First-principles data

Ba2GeS3F2 (space group Pnma) | r2SCAN meta-GGA | me*: 2.10 m0
Ti2RhGa2 (space group P4/mbm) | r2SCAN meta-GGA | reflectance at 450 nm: 55 % | reflectance at 550 nm: 55 % | reflectance at 633 nm: 55 % | reflectance at 650 nm: 53 %
platinum zirconium nitride (PtZr6N4) (space group Cmcm) | r2SCAN meta-GGA | average QTAIM charge of Pt: -2.48 e | average QTAIM charge of Zr: 1.72 e | average QTAIM charge of N: -1.97 e
scandium rhodium antimonide (ScRhSb2) (space group P-3m1) | r2SCAN meta-GGA | occupation n_5p per Sb atom: 3.5 | Sb 5p-band center vs. EF (occupied states): -3.49 eV